Calculated properties

Task: estimate the DFT-r2SCAN result for Zr impurity at the Σ9 (114)[11̄0] symmetric tilt grain boundary in body-centered cubic Mo (most stable site, one solute atom per 0.84 nm²).
Answer: shortest Zr-Mo distance from the solute 2.80 Å, Bader charge of the Zr solute 1.45 e, Hirshfeld magnetic moment of the Zr solute 0.00 μB and Voronoi volume of the Zr solute 20.2 Å³